DD-PBE0 predicts that hydrogen-occupied oxygen vacancy (one H) in a-In-Ga-Zn-O, metal atomic ratio In:Ga:Zn = 4:1:1 (remark: a learned potential made the glass; not checked against measurements) has a standard deviation over sites of the reaction energy per H of filling the vacancy from H2 gas (charge 0 when empty and +1 when filled, Fermi level at the conduction band minimum) of 0.21 eV and a standard deviation over sites of the reaction energy per H of filling the vacancy from H2 gas (charge +2 when empty and +1 when filled, Fermi level at the conduction band minimum) of 0.47 eV.